First-principles data

Calculations on the CuCdAlTe$_3$(201) surface in C222, orthorhombic with DFT (r2SCAN) yield a surface energy of 0.37 J/m². With DFT (r2SCAN), we obtain for Fe$_5$Pd in Cmmm, orthorhombic a formation energy of -0.02 eV per atom. With DFT (r2SCAN), we obtain for KNi2In9 in P6/mmm a shear modulus of 25 GPa and a Young's modulus of 64 GPa. With r2SCAN+rVV10, we obtain for FeBrCl in P6$_3$mc, hexagonal a volume of 23.1 Å³ per atom. With DFT (r2SCAN), we obtain for BaRhCd in Pnma, orthorhombic a bulk modulus of 52 GPa. With derived from AMSET without the carriers' screening of phonons (r2SCAN's bands fitted to HSE06's, with spin-orbit coupling), and from the phonons' Boltzmann equation (r2SCAN+rVV10), we obtain for AgZnInS3 in Cm a peak figure of merit with electrons at 600 K for the lattice scaled from 300 K of 0.256. Calculations on InGeSe in R$\bar{3}$m, rhombohedral with vdW-DF3-opt2 yield a calculated excess of a free layer's least direct gap over its band gap of 0.00 eV, a depth of a free layer's highest filled level below the vacuum's of 5.69 eV, a step in the vacuum level across a free layer of 0.00 eV, a calculated excess of a free layer's band gap over the crystal's of 0.65 eV and a net moment of a free layer of 0 μB per nm². With DFT (r2SCAN), we obtain for the Pr$_3$Cu$_4$Si$_4$(017) surface in Immm, orthorhombic a work function of 3.73 eV. With r2SCAN+rVV10, we obtain for PbPtTe in P2$_1$3, cubic a formation energy of -0.42 eV per atom. Calculations on the (001) surface of Gd2Te3 in Pnma with DFT (r2SCAN) yield a surface energy of 0.51 J/m². With DFT (r2SCAN), we obtain for the MnFe$_8$(332) surface in I4/mmm, tetragonal a work function of 4.06 eV. With DFT (r2SCAN), we obtain for TaOsSb in F$\bar{4}$3m, cubic a lattice thermal conductivity in its best direction at 300 K by the Boltzmann equation in r2SCAN of 26.13 W/(m K). With Boltzmann equation in r2SCAN+U, we obtain for CdMnSnO$_4$ in P4$_1$22, tetragonal (temperature: 300) (remark: without scattering by spins) a mean lattice thermal conductivity in r2SCAN+U at 300 K of 7.45 W/(m K), a lattice thermal conductivity in its worst direction at 300 K by the Boltzmann equation in r2SCAN+U of 7.21 W/(m K) and a ratio of the best direction's lattice thermal conductivity to the worst's at 300 K by the Boltzmann equation in r2SCAN+U of 1.10. With DFT (r2SCAN), we obtain for Rh$_2$InSi in Pmmn, orthorhombic a formation energy of -0.69 eV per atom. Calculations on Gd$_3$CuO$_6$ in P$\bar{1}$, triclinic with DFT-PBEsol yield a volume of 13.1 Å³ per atom. Calculations on LiMgNiZnGa2 in P3m1 with DFT (r2SCAN) yield a magnetic moment of 0.00 μB per atom.